First-principles data

substrate-free ZrO2 film 8 cation layers thick, cut parallel to the (110) plane of the tetragonal P42/nmc crystal, hkl in the 3.6 × 3.6 × 5.2 Å cell setting, 2 H2O/26 Å² adsorbed on each face | PBEsol on r2SCAN+rVV10 geometries (remark: not checked against measurements) | total energy referenced to the bulk monoclinic (P21/c) crystal and isolated H2O molecules at T = 0 K 18.2 meV per cation | bulk energy difference ΔE, parent phase minus monoclinic (P21/c) phase 78.7 meV per cation
a free-standing (010) film of 6 cation layers cut from non-polar orthorhombic (Pbcn) Hf0.5Zr0.5O2, indexed on a 4.9 × 5.7 × 5.2 Å cell, Hf and Zr in alternate planes, with 1 H2O taken up on each face per 26 Å² cell | HSE06 on r2SCAN+rVV10 geometries (remark: not checked against measurements; it may have no barrier to the lower form; only metastable) | total energy referenced to the bulk monoclinic (P21/c) crystal and isolated H2O molecules at T = 0 K 236.9 meV per cation
slab model of the monoclinic HfO2 (-111) surface (P21/c, free-standing, 5 cation layers), 1 H2O(ads) per side per cell, cell area 44 Å² | PBEsol on r2SCAN+rVV10 geometries (remark: not checked against measurements) | total energy referenced to the bulk monoclinic (P21/c) crystal and isolated H2O molecules at T = 0 K 175.1 meV per cation